crystal & symmetry & case & theory & remark & substitution energy E_sub [eV] \\
\hline
tetragonal K₂BaPtO₄ (potassium barium platinum oxide) & I4̄m2, tetragonal & Sb_Pt, on 1 of 4 sublattice sites & r2SCAN & - & -3.57 \\
Ir2AgZn9 & P4/mmm & Al substituting for Zn (site 1 of 4), 1 in 36 & PBEsol & - & 0.08 \\
ScPt2Si2 & P4/nmm & Zr substituting for Sc, 1 in 8 & r²SCAN+SOC & doubtful: it includes the strain energy of another functional's geometry & 0.28 \\
orthorhombic Ga₃AlP₃Sb & Amm2, orthorhombic & Sn_Al, on 1 of 4 sublattice sites & MS0 & doubtful: it includes the strain energy of another functional's geometry & 2.09 \\
tetragonal Ca-Sc-Ga compound CaScGa & P4/nmm, tetragonal & Al_Ga, on 1 of 8 sublattice sites & PET-OMat-S (machine-learned potential) & - & 0.67 \\
tetragonal Sc-Hf-Rh-Zn compound ScHfRhZn & P4mm, tetragonal & Al_Zn, on 1 of 8 sublattice sites & PBEsol & - & -0.25 \\
tetragonal Al₂PBi & I4̄2d, tetragonal & Si_P, on 1 of 8 sublattice sites & HSE06 & doubtful: it includes the strain energy of another functional's geometry & 2.26 \\
cubic Mg-Sc-In compound MgSc₂In & Fm3̄m, cubic & Ca_Mg, on 1 of 8 sublattice sites & SG4 & doubtful: it includes the strain energy of another functional's geometry & 1.00 \\
rhombohedral Pb₂AlTaO₆ (lead aluminum tantalum oxide) & R3̄, rhombohedral & Zn_Al, on 1 of 4 sublattice sites & PBEsol & doubtful & 5.93 \\
trigonal Zr₅Si₃ (zirconium silicide) & P3̄1m, trigonal & Sb_Si, on 1 of 18 sublattice sites & PBEsol & - & 0.43 \\
Y4CuIn & P21/m & Sc substituting for Y (12-fold site), 1 in 16 & PET-OMat-S (machine-learned potential) & - & 0.16 \\
hexagonal ZnPbTi₄N₂ (zinc lead titanium nitride) & P6̄m2, hexagonal & In_Ti (site 2 of 2), on 1 of 16 sublattice sites & LDA & doubtful: it includes the strain energy of another functional's geometry & 4.55 \\
rhombohedral BaTiO₃ & R3m, rhombohedral & Na_Ba, on 1 of 9 sublattice sites & MACE-MPA-0+D3(BJ) (machine-learned potential) & - & 3.81 \\
rhombohedral Al₄Zr₂C₅ (aluminum zirconium carbide) & R3̄m, rhombohedral & Mn_Al (site 1 of 2), on 1 of 12 sublattice sites & PET-OMat-S (machine-learned potential) & - & 0.86 \\
TaWV2S8 & P-6m2 & P substituting for S (site 4 of 4), 1 in 24 & rVV10 & - & 1.79 \\
cubic Y₃Cu₃Sb₄ (yttrium copper antimonide) & I4̄3d, cubic & P_Sb, on 1 of 16 sublattice sites & r2SCAN & - & -0.01 \\